{"formula": "amorphous In-Zn oxide (In:Zn = 1:5)", "case": "O atom (neighbours Zn at 1.89 Å (which has 3 O), Zn at 1.98 Å (4 O), Zn at 2.13 Å (4 O), Zn at 2.15 Å (4 O); 1.61 Å from the defect) at an O vacancy (charge +2; the missing O was bonded to 4 Zn; nearest metals Zn at 1.9 Å, Zn at 1.9 Å, Zn at 2.1 Å, Zn at 2.3 Å and Zn at 3.4 Å), 1 eV broadening, energy scale calibrated to ZnO's measured peak", "xc": "r2SCAN with a full core hole", "remark": "such values missed their lab check; a learned potential made the glass; includes a lasting rearrangement of the glass", "onset of the O K-edge absorption (where the cross-section reaches 0.25 Mb) [eV]": 531.63, "centroid of the O K-edge absorption (over 528 to 548 eV) [eV]": 538.36, "peak energy of the O K-edge absorption (1st of 3 peaks) [eV]": 533.9, "peak energy of the O K-edge absorption (2nd of 3 peaks) [eV]": 540.8, "peak energy of the O K-edge absorption (3rd of 3 peaks) [eV]": 544.5}
{"formula": "low-density amorphous InGaZnO4 (4.75 g/cm³)", "case": "O atom (neighbours Ga at 1.87 Å (which has 4 O), In at 2.11 Å (4 O), In at 2.12 Å (5 O); 3.29 Å from the defect) at an O vacancy (charge 0; the missing O was bonded to 3 In and 1 Ga; nearest metals In at 1.6 Å, In at 2.2 Å, In at 2.5 Å, Ga at 2.6 Å and Zn at 3.4 Å), 1 eV smearing, energy calibration from the experimental ZnO peak position", "xc": "r2SCAN with half a core hole", "remark": "such values missed their lab check; a learned potential made the glass", "onset of the O K-edge absorption (where the cross-section reaches 0.25 Mb) [eV]": 531.23, "centroid of the O K-edge absorption (over 528 to 548 eV) [eV]": 538.87, "peak energy of the O K-edge absorption (1st of 2 peaks) [eV]": 534.9, "peak energy of the O K-edge absorption (2nd of 2 peaks) [eV]": 540.3}
{"formula": "In-Ga-Zn oxide (amorphous, 1:4:1 metal atomic ratio)", "case": "mean spectrum of 8 random O atoms, undefected host, quenched structure no. 8, broadening width 1 eV, energies corrected to reproduce the experimental peak in ZnO", "xc": "r2SCAN with a full core hole", "remark": "such values missed their lab check; a learned potential made the glass", "onset of the O K-edge absorption (where the cross-section reaches 0.25 Mb) [eV]": 532.60, "centroid of the O K-edge absorption (over 528 to 548 eV) [eV]": 538.74, "peak energy of the O K-edge absorption (1st of 2 peaks) [eV]": 534.8, "peak energy of the O K-edge absorption (2nd of 2 peaks) [eV]": 538.2}
{"formula": "In-Ga-Zn oxide (amorphous, 2:3:1 metal atomic ratio)", "case": "O atom (neighbours Ga at 1.84 Å (which has 4 O), Ga at 1.97 Å (4 O), In at 2.20 Å (5 O), In at 2.29 Å (6 O)), undefected host, quenched structure no. 6, broadening width 1 eV, energies corrected to reproduce the experimental peak in ZnO", "xc": "LAK with a full core hole on r2SCAN geometries", "remark": "such values missed their lab check; a learned potential made the glass", "onset of the O K-edge absorption (where the cross-section reaches 0.25 Mb) [eV]": 532.72, "centroid of the O K-edge absorption (over 528 to 548 eV) [eV]": 538.51, "peak energy of the O K-edge absorption (1st of 3 peaks) [eV]": 534.3, "peak energy of the O K-edge absorption (2nd of 3 peaks) [eV]": 536.5, "peak energy of the O K-edge absorption (3rd of 3 peaks) [eV]": 543.1}
{"formula": "amorphous Ga-Zn oxide (Ga:Zn = 1:2)", "case": "O atom (neighbours Ga at 1.81 Å (which has 4 O), Zn at 1.94 Å (4 O), Zn at 2.02 Å (4 O), Zn at 2.21 Å (4 O)), defect-free, quenched sample 4, 1 eV broadening, energy scale calibrated to ZnO's measured peak", "xc": "LAK with a full core hole on r2SCAN geometries", "remark": "such values missed their lab check; a learned potential made the glass", "onset of the O K-edge absorption (where the cross-section reaches 0.25 Mb) [eV]": 532.15, "centroid of the O K-edge absorption (over 528 to 548 eV) [eV]": 538.64, "peak energy of the O K-edge absorption (1st of 3 peaks) [eV]": 534.8, "peak energy of the O K-edge absorption (2nd of 3 peaks) [eV]": 537.3, "peak energy of the O K-edge absorption (3rd of 3 peaks) [eV]": 541.7}
{"formula": "Ga-Zn-O in the amorphous phase (Ga:Zn at. ratio 5:1)", "case": "O atom (neighbours Ga at 1.90 Å (which has 4 O), Ga at 1.90 Å (5 O), Ga at 2.12 Å (5 O), Zn at 2.14 Å (4 O); 3.09 Å from the defect) at an O vacancy (charge +2; the missing O was bonded to 3 Ga and 1 Zn; nearest metals Ga at 2.1 Å, Ga at 2.3 Å, Ga at 2.8 Å, Zn at 2.9 Å and Ga at 3.1 Å), 1 eV smearing, energy calibration from the experimental ZnO peak position", "xc": "LAK with a full core hole on r2SCAN geometries", "remark": "such values missed their lab check; a learned potential made the glass; includes a lasting rearrangement of the glass", "onset of the O K-edge absorption (where the cross-section reaches 0.25 Mb) [eV]": 532.81, "centroid of the O K-edge absorption (over 528 to 548 eV) [eV]": 538.67, "peak energy of the O K-edge absorption (1st of 2 peaks) [eV]": 534.2, "peak energy of the O K-edge absorption (2nd of 2 peaks) [eV]": 537.1}
{"formula": "In-Ga-Zn oxide (amorphous, 1:3:6 metal atomic ratio)", "case": "O atom (neighbours Zn at 1.95 Å (which has 4 O), Ga at 1.96 Å (3 O), Zn at 1.98 Å (4 O), In at 2.21 Å (5 O); 3.21 Å from the defect) at an O vacancy (charge 0; the missing O was bonded to 1 Ga and 2 Zn; nearest metals Zn at 1.3 Å, Ga at 1.6 Å, Ga at 2.8 Å, Zn at 2.9 Å and Zn at 3.4 Å), 1 eV smearing, energy calibration from the experimental ZnO peak position", "xc": "LAK with a full core hole on r2SCAN geometries", "remark": "such values missed their lab check; a learned potential made the glass", "onset of the O K-edge absorption (where the cross-section reaches 0.25 Mb) [eV]": 532.18, "centroid of the O K-edge absorption (over 528 to 548 eV) [eV]": 538.52, "peak energy of the O K-edge absorption (1st of 2 peaks) [eV]": 535.7, "peak energy of the O K-edge absorption (2nd of 2 peaks) [eV]": 537.5}
{"formula": "In-Zn-O in the amorphous phase (In:Zn at. ratio 2:1)", "case": "O atom (of a hydroxyl; neighbours In at 2.18 Å (which has 5 O), In at 2.30 Å (6 O), In at 2.63 Å (6 O); H at 0.978 Å; 0.98 Å from the defect) at interstitial H (charge +1; as a hydroxyl; nearest metals Zn at 2.7 Å, In at 2.7 Å, In at 2.9 Å, Zn at 3.0 Å and In at 3.2 Å), 1 eV smearing, energy calibration from the experimental ZnO peak position", "xc": "LAK with a full core hole on r2SCAN geometries", "remark": "such values missed their lab check; a learned potential made the glass", "onset of the O K-edge absorption (where the cross-section reaches 0.25 Mb) [eV]": 533.28, "centroid of the O K-edge absorption (over 528 to 548 eV) [eV]": 538.78, "peak energy of the O K-edge absorption (1st of 2 peaks) [eV]": 536.0, "peak energy of the O K-edge absorption (2nd of 2 peaks) [eV]": 538.9}
{"formula": "amorphous In-Zn oxide (In:Zn = 5:1)", "case": "O atom (neighbours In at 1.99 Å (which has 4 O), In at 2.15 Å (5 O), In at 2.21 Å (5 O); 1.94 Å from the defect) at an O vacancy (charge +2; the missing O was bonded to 3 In; nearest metals In at 1.9 Å, In at 2.0 Å, In at 2.2 Å, In at 3.7 Å and In at 3.9 Å), 1 eV broadening, energy scale calibrated to ZnO's measured peak", "xc": "r2SCAN with a full core hole", "remark": "such values missed their lab check; a learned potential made the glass", "onset of the O K-edge absorption (where the cross-section reaches 0.25 Mb) [eV]": 530.59, "centroid of the O K-edge absorption (over 528 to 548 eV) [eV]": 537.94, "peak energy of the O K-edge absorption (1st of 3 peaks) [eV]": 532.3, "peak energy of the O K-edge absorption (2nd of 3 peaks) [eV]": 535.9, "peak energy of the O K-edge absorption (3rd of 3 peaks) [eV]": 540.3}
{"formula": "amorphous In-Ga-Zn oxide (In:Ga:Zn = 3:1:2)", "case": "O atom (of a hydroxyl; neighbours In at 2.14 Å (which has 6 O), In at 2.31 Å (6 O), In at 2.46 Å (6 O); H at 0.977 Å; 0.98 Å from the defect) at interstitial H (charge +1; as a hydroxyl; nearest metals In at 2.6 Å, In at 2.7 Å, In at 2.8 Å, Ga at 2.8 Å and In at 2.9 Å), 1 eV broadening, energy scale calibrated to ZnO's measured peak", "xc": "r2SCAN with a full core hole", "remark": "such values missed their lab check; a learned potential made the glass", "onset of the O K-edge absorption (where the cross-section reaches 0.25 Mb) [eV]": 533.28, "centroid of the O K-edge absorption (over 528 to 548 eV) [eV]": 539.01, "peak energy of the O K-edge absorption (1st of 2 peaks) [eV]": 536.0, "peak energy of the O K-edge absorption (2nd of 2 peaks) [eV]": 539.3}
{"formula": "amorphous Ga2O3", "case": "O atom (neighbours Ga at 1.85 Å (which has 4 O), Ga at 1.89 Å (5 O), Ga at 1.92 Å (5 O)), defect-free, quenched sample 6, 1 eV broadening, energy scale calibrated to ZnO's measured peak", "xc": "r2SCAN with a full core hole", "remark": "such values missed their lab check; a learned potential made the glass", "onset of the O K-edge absorption (where the cross-section reaches 0.25 Mb) [eV]": 532.69, "centroid of the O K-edge absorption (over 528 to 548 eV) [eV]": 539.19, "peak energy of the O K-edge absorption (1st of 4 peaks) [eV]": 534.0, "peak energy of the O K-edge absorption (2nd of 4 peaks) [eV]": 537.2, "peak energy of the O K-edge absorption (3rd of 4 peaks) [eV]": 540.1, "peak energy of the O K-edge absorption (4th of 4 peaks) [eV]": 546.0}
{"formula": "In-Ga-O in the amorphous phase (In:Ga at. ratio 1:2)", "case": "O atom (neighbours Ga at 1.85 Å (which has 5 O), Ga at 1.93 Å (5 O), In at 2.18 Å (5 O)), undefected host, quenched structure no. 1, broadening width 1 eV, energies corrected to reproduce the experimental peak in ZnO", "xc": "r2SCAN with half a core hole", "remark": "such values missed their lab check; a learned potential made the glass", "onset of the O K-edge absorption (where the cross-section reaches 0.25 Mb) [eV]": 532.37, "centroid of the O K-edge absorption (over 528 to 548 eV) [eV]": 538.98, "peak energy of the O K-edge absorption (1st of 3 peaks) [eV]": 535.6, "peak energy of the O K-edge absorption (2nd of 3 peaks) [eV]": 539.9, "peak energy of the O K-edge absorption (3rd of 3 peaks) [eV]": 545.5}
{"formula": "In-Ga-Zn oxide (amorphous, 3:1:1 metal atomic ratio)", "case": "O atom (of those within 4 Å) whose 1s level changes most at an O vacancy (charge 0)", "xc": "r2SCAN with a full core hole", "remark": "such values missed their lab check; a learned potential made the glass; some sites may ionize in a larger cell; some sites aren't minima in HSE06; some sites include a lasting rearrangement of the glass", "onset of the O K-edge absorption (where the cross-section reaches 0.25 Mb, with 1 eV broadening, calibrated to ZnO's measured peak, mean over 31 sites) [eV]": 531.54, "onset of the O K-edge absorption (where the cross-section reaches 0.25 Mb, with 1 eV broadening, calibrated to ZnO's measured peak, lowest of 31 sites) [eV]": 529.81, "onset of the O K-edge absorption (where the cross-section reaches 0.25 Mb, with 1 eV broadening, calibrated to ZnO's measured peak, highest of 31 sites) [eV]": 532.52, "scatter (1σ) of the onset of the O K-edge absorption (over 31 sites) [eV]": 0.64, "onset of the O K-edge absorption (where the cross-section reaches 0.25 Mb, with 1 eV broadening, calibrated to ZnO's measured peak, mean over the 3 sites where it's bonded to 2 In and 1 Ga) [eV]": 531.54, "onset of the O K-edge absorption (where the cross-section reaches 0.25 Mb, with 1 eV broadening, calibrated to ZnO's measured peak, mean over the 3 sites where it's bonded to 2 In, 1 Ga and 1 Zn) [eV]": 531.84}
{"formula": "Ga-Zn-O in the amorphous phase (Ga:Zn at. ratio 1:1)", "case": "O atom (neighbours Zn at 1.90 Å (which has 4 O), Zn at 1.91 Å (4 O), Zn at 1.93 Å (4 O)), undefected host, quenched structure no. 6, broadening width 1 eV, energies corrected to reproduce the experimental peak in ZnO", "xc": "r2SCAN with half a core hole", "remark": "such values missed their lab check; a learned potential made the glass", "onset of the O K-edge absorption (where the cross-section reaches 0.25 Mb) [eV]": 531.59, "centroid of the O K-edge absorption (over 528 to 548 eV) [eV]": 538.81, "peak energy of the O K-edge absorption (1st of 5 peaks) [eV]": 534.2, "peak energy of the O K-edge absorption (2nd of 5 peaks) [eV]": 536.8, "peak energy of the O K-edge absorption (3rd of 5 peaks) [eV]": 540.0, "peak energy of the O K-edge absorption (4th of 5 peaks) [eV]": 542.8}
{"formula": "In-Ga-Zn oxide (amorphous, 2:2:1 metal atomic ratio)", "case": "O atom (neighbours Ga at 1.86 Å (which has 4 O), Ga at 1.88 Å (4 O), In at 2.18 Å (5 O)), undefected host, quenched structure no. 6, broadening width 1 eV, energies corrected to reproduce the experimental peak in ZnO", "xc": "r2SCAN with a full core hole", "remark": "such values missed their lab check; a learned potential made the glass", "onset of the O K-edge absorption (where the cross-section reaches 0.25 Mb) [eV]": 532.48, "centroid of the O K-edge absorption (over 528 to 548 eV) [eV]": 538.76, "peak energy of the O K-edge absorption (1st of 3 peaks) [eV]": 535.1, "peak energy of the O K-edge absorption (2nd of 3 peaks) [eV]": 537.9, "peak energy of the O K-edge absorption (3rd of 3 peaks) [eV]": 546.5}
{"formula": "In-Ga-O in the amorphous phase (In:Ga at. ratio 2:1)", "case": "O atom (of a hydroxyl; neighbours In at 2.20 Å (which has 6 O), In at 2.20 Å (7 O), In at 2.48 Å (6 O); H at 0.989 Å; 0.99 Å from the defect) at interstitial H (charge +1; as a hydroxyl; nearest metals In at 2.5 Å, In at 2.6 Å, Ga at 2.6 Å, In at 3.0 Å and In at 3.3 Å), 1 eV smearing, energy calibration from the experimental ZnO peak position", "xc": "r2SCAN with a full core hole", "remark": "such values missed their lab check; a learned potential made the glass", "onset of the O K-edge absorption (where the cross-section reaches 0.25 Mb) [eV]": 533.36, "centroid of the O K-edge absorption (over 528 to 548 eV) [eV]": 539.24, "peak energy of the O K-edge absorption (1st of 3 peaks) [eV]": 534.9, "peak energy of the O K-edge absorption (2nd of 3 peaks) [eV]": 536.7, "peak energy of the O K-edge absorption (3rd of 3 peaks) [eV]": 538.4}
{"formula": "amorphous In-Ga-Zn oxide (In:Ga:Zn = 2:1:3)", "case": "O atom (neighbours Zn at 1.98 Å (which has 4 O), Zn at 1.98 Å (4 O), Zn at 2.09 Å (4 O), In at 2.10 Å (5 O); 2.54 Å from the defect) at an O vacancy (charge +2; the missing O was bonded to 1 In, 1 Ga and 2 Zn; nearest metals Zn at 2.1 Å, Zn at 2.3 Å, In at 2.4 Å, Ga at 2.4 Å and Zn at 3.3 Å), 1 eV broadening, energy scale calibrated to ZnO's measured peak", "xc": "r2SCAN with half a core hole", "remark": "such values missed their lab check; a learned potential made the glass", "onset of the O K-edge absorption (where the cross-section reaches 0.25 Mb) [eV]": 531.36, "centroid of the O K-edge absorption (over 528 to 548 eV) [eV]": 538.64, "peak energy of the O K-edge absorption (1st of 3 peaks) [eV]": 535.5, "peak energy of the O K-edge absorption (2nd of 3 peaks) [eV]": 537.7, "peak energy of the O K-edge absorption (3rd of 3 peaks) [eV]": 541.4}
{"formula": "Ga-Zn-O in the amorphous phase (Ga:Zn at. ratio 2:1)", "case": "O atom (neighbours Ga at 1.87 Å (which has 5 O), Zn at 1.89 Å (4 O), Zn at 1.91 Å (4 O)), undefected host, quenched structure no. 5, broadening width 1 eV, energies corrected to reproduce the experimental peak in ZnO", "xc": "r2SCAN with half a core hole", "remark": "such values missed their lab check; a learned potential made the glass", "onset of the O K-edge absorption (where the cross-section reaches 0.25 Mb) [eV]": 532.13, "centroid of the O K-edge absorption (over 528 to 548 eV) [eV]": 539.22, "peak energy of the O K-edge absorption (1st of 5 peaks) [eV]": 537.2, "peak energy of the O K-edge absorption (2nd of 5 peaks) [eV]": 539.1, "peak energy of the O K-edge absorption (3rd of 5 peaks) [eV]": 542.6, "peak energy of the O K-edge absorption (4th of 5 peaks) [eV]": 544.7}
{"formula": "In-Ga-O in the amorphous phase (In:Ga at. ratio 1:5)", "case": "O atom (neighbours Ga at 1.82 Å (which has 4 O), Ga at 1.89 Å (5 O), Ga at 2.04 Å (5 O)), defect-free cell from quench 3, reconstructed into a lower-energy geometry, 1 eV spectral smearing, energy scale anchored to the experimental peak of ZnO", "xc": "LAK with a full core hole on r2SCAN geometries", "remark": "such values missed their lab check; a learned potential made the glass", "onset of the O K-edge absorption (where the cross-section reaches 0.25 Mb) [eV]": 532.74, "centroid of the O K-edge absorption (over 528 to 548 eV) [eV]": 538.78, "peak energy of the O K-edge absorption (1st of 3 peaks) [eV]": 534.8, "peak energy of the O K-edge absorption (2nd of 3 peaks) [eV]": 538.5, "peak energy of the O K-edge absorption (3rd of 3 peaks) [eV]": 541.5}
{"formula": "non-crystalline In2O3", "case": "O atom (neighbours In at 2.08 Å (which has 5 O), In at 2.12 Å (3 O), In at 2.15 Å (6 O); 2.79 Å from the defect) at an O vacancy (charge 0; the missing O was bonded to 3 In; nearest metals In at 1.8 Å, In at 2.0 Å, In at 2.6 Å, In at 3.5 Å and In at 3.8 Å), 1 eV smearing, energy calibration from the experimental ZnO peak position", "xc": "r2SCAN with half a core hole", "remark": "such values missed their lab check; a learned potential made the glass; the structure isn't a minimum in HSE06", "onset of the O K-edge absorption (where the cross-section reaches 0.25 Mb) [eV]": 530.61, "centroid of the O K-edge absorption (over 528 to 548 eV) [eV]": 538.01, "peak energy of the O K-edge absorption (1st of 2 peaks) [eV]": 533.8, "peak energy of the O K-edge absorption (2nd of 2 peaks) [eV]": 538.0}
{"formula": "amorphous Ga-Zn oxide (Ga:Zn = 1:5)", "case": "O atom (neighbours Ga at 1.91 Å (which has 3 O), Zn at 2.00 Å (4 O), Zn at 2.00 Å (4 O), Zn at 2.17 Å (4 O); 2.48 Å from the defect) at an O vacancy (charge 0; the missing O was bonded to 1 Ga and 3 Zn; nearest metals Ga at 1.4 Å, Zn at 1.7 Å, Zn at 2.0 Å, Zn at 2.3 Å and Zn at 3.4 Å), 1 eV broadening, energy scale calibrated to ZnO's measured peak", "xc": "LAK with a full core hole on r2SCAN geometries", "remark": "such values missed their lab check; a learned potential made the glass", "onset of the O K-edge absorption (where the cross-section reaches 0.25 Mb) [eV]": 532.14, "centroid of the O K-edge absorption (over 528 to 548 eV) [eV]": 538.46, "peak energy of the O K-edge absorption (1st of 2 peaks) [eV]": 535.1, "peak energy of the O K-edge absorption (2nd of 2 peaks) [eV]": 539.4}